First-principles data

Calculations on a neutral vacancy on the Ag sublattice (V_Ag) in NaAg2 [Fd-3m] (24-atom supercell) with GGA-PBEsol yield a density of states within about 0.4 eV of the Fermi level of 0.273 states/eV per atom. Calculations on Hf2ZrGeO8 [P2/m] with r²SCAN yield a lattice constant a of 4.719 Å, a lattice constant b of 3.158 Å and a lattice constant c of 9.476 Å. With LDA, we obtain for a Sb-for-Si substitution (Sb_Si) in TiSi2O6 [C222] (dopant: Sb, 25%) a lattice constant a of 5.217 Å and a lattice constant c of 6.098 Å. Calculations on the ferroelectric LiTaO3 (11-20) surface (10.3 Å thick film) with GGA-PBE yield an electron affinity of 3.31 eV. With LDA (VWN), we obtain for PtNiS2 [R3m] a density of states within about 0.2 eV of the Fermi level of 0.590 states/eV per atom and a mean Fermi velocity of 4.792 10⁵ m/s. With GGA-PBE, we obtain for Al3Ga2P4Sb [Cm] a density of 3.445 g/cm³, a mean distance to the nearest neighbour of 2.411 Å, a lattice constant a of 20.76 Å, a lattice constant b of 3.992 Å, a lattice constant c of 5.630 Å and a β of the conventional cell of 105.7 °. Calculations on an As-for-P substitution (As_P) in LiFeP [P4/nmm] (sublattice concentration 1/8) with GGA-PBEsol yield a lattice constant a of 3.657 Å, a lattice constant c of 5.858 Å, a mean distance from the doped site to its 4 nearest neighbours of 2.308 Å and a change in volume per atom of 1.093 %. Calculations on VCrMo2N4 [P-3m1] with SevenNet-0 (machine-learned potential) yield a formation energy of -0.67 eV per atom. Calculations on the In2GaAs3 (1 0 0) surface [Imm2] (4.2 Å thick film) with GGA-PBEsol yield an ionization energy of 5.15 eV. Calculations on the Ga5As4Sb (1 0 0) surface [Imm2] (6.1 Å thick film) with GGA-PBEsol yield an electron affinity of 4.81 eV. Calculations on the (0001) surface of alpha-quartz SiO2 [P3221] (9.1 Å film) with TPSS yield a theoretical band gap of 3.97 eV. In experiments on bulk SiO2 (quartz, P3121), the band gap is 9.0 eV (approximate). With GGA-PBEsol, we obtain for TiTaSi4 [F222] a density of states within about 0.4 eV of the Fermi level of 0.283 states/eV per atom. With rev-vdW-DF2, we obtain for a Ti-for-Sb substitution (Ti_Sb) (site 1 of 2) in GeSb2S4 [R3m] (sublattice concentration 1/8) a theoretical widest gap near the Fermi level of 0.272 eV and a theoretical gap between filled and empty levels of 0.000 eV. With GGA-PBE, we obtain for CdMg3STe3 [Pmm2] a volume of 31.6 Å³ per atom. With GGA-PBEsol, we obtain for an As-for-P substitution (As_P) in HfTiSbP [P63mc] (sublattice concentration 1/8) a density of states within about 0.4 eV of the Fermi level of 0.376 states/eV per atom. With r²SCAN, we obtain for a neutral vacancy on the Cd sublattice (V_Cd) in NaCdP [P63mc] (24-atom simulation cell, with respect to the elemental phases) a formation energy of 2.35 eV. With PW91, we obtain for Li2HOI [Pnma] a theoretical band gap of 4.48 eV. Calculations on a nanosheet of Sn2WCrS8 [Pmm2] (N = 2 layers) with rev-vdW-DF2 yield a density of states within about 0.2 eV of the Fermi level of 0.424 states/eV per atom. Calculations on the zinc-blende HfC (1 1 0) surface [F-43m] (10.6 Å thick film) with GGA-PBEsol yield a mean distance to the nearest neighbour of 2.115 Å, a distance between the film's outermost nuclei of 8.706 Å and a shortest distance between two atoms of 2.082 Å. With GGA-PBE, we obtain for Hf4AlNbC6 [C2] a formation energy of -0.66 eV per atom. Calculations on the ThCu2Si2 (1 0 0) surface [I4/mmm] (8.2 Å thick film) with r²SCAN yield a surface energy of 1.73 J/m². Calculations on HfTi2SiO8 [Pm] with GGA-PBEsol yield a density of 5.816 g/cm³, a mean distance to the nearest neighbour of 1.887 Å, a lattice constant a of 4.548 Å, a lattice constant b of 2.952 Å, a lattice constant c of 9.151 Å and a β of the conventional cell of 90.80 °. Calculations on the 15R-ZnS (11-20) surface [R3m] (7.6 Å thick film) with GGA-PBEsol yield an electron affinity of 3.54 eV. In the lab, ZnS (cubic, F-43m) shows an electron affinity of 3.9 eV (298 K). With optB88-vdW, we obtain for a nanosheet of NbWSe4 [Cm] (1 monolayer) (remark: doubtful: it includes the strain energy of another functional's geometry) a formation energy of -0.57 eV per atom.